Simulation summary

| Formula | Symmetry | System | Functional | Remark | Result |
|---|---|---|---|---|---|
| cubic Sc2O3 | Ia-3, cubic | Al–Al defect pair (AlSc–AlSc), charge +1, C1 symmetry, atom: the defect's Al with the longer distance to its nearest O, with 6 O as neighbours | r2SCAN meta-GGA | - | single-atom (Einstein) wavenumber (stiffest axis, with all other atoms held) 421 cm-1; single-atom (Einstein) wavenumber (middle axis, with all other atoms held) 361 cm-1; single-atom (Einstein) wavenumber (softest axis, with all other atoms held) 316 cm-1 |
| Ti/Ag(111) (single adatom, 3% biaxial compression) | - | - | r2SCAN+rVV10 | this method missed its lab check on metal adatoms | adsorption energy from the free atom (negative if bound) -2.429 eV |